Computed values

Crystal; System; Functional; Remark; Harmonic free energy of adsorption at 10 Pa (200 °C) [eV]; Harmonic free energy of adsorption at 10 Pa (300 °C) [eV]; Harmonic free energy of adsorption at 10 Pa (400 °C) [eV]
CH3 adsorbed on Rh(211); -; RPBE//rev-vdW-DF2; the same calculation in rev-vdW-DF2 missed its lab check on binding energies; -0.69; -0.45; -0.22
SiBr₃Cl* on Si-terminated C54-TiSi₂(111); -; rev-vdW-DF2; this method missed its lab check on binding energies; 0.84; 1.10; 1.35
BH3 adsorbed on Mo(110); -; rev-vdW-DF2; this method missed its lab check on binding energies; -1.77; -1.52; -1.27
SiClF3 adsorbed on Si-terminated ZrSi2(021) (axes c < a < b); -; optB88-vdW//rev-vdW-DF2; the same calculation in rev-vdW-DF2 missed its lab check on binding energies; 0.83; 1.05; 1.28
MeCpH adsorbed on Al/Sc-terminated Al3Sc(111); MeCpH: 1-methylcyclopentadiene; r²SCAN+rVV10//rev-vdW-DF2; the same calculation in rev-vdW-DF2 missed its lab check on binding energies; 0.02; 0.30; 0.57
adsorbed Cl atom on Si-terminated t-WSi₂(112); -; optB88-vdW//rev-vdW-DF2; the same calculation in rev-vdW-DF2 missed its lab check on binding energies; -2.82; -2.62; -2.42
CH2CCH2 adsorbed on Ru(10-11); -; r²SCAN+rVV10//rev-vdW-DF2; the same calculation in rev-vdW-DF2 missed its lab check on binding energies; -2.01; -1.73; -1.46
HN(CH₃)₂(ads) on CoSi₂(111) with Si termination; -; optB88-vdW//rev-vdW-DF2; the same calculation in rev-vdW-DF2 missed its lab check on binding energies; 0.06; 0.32; 0.57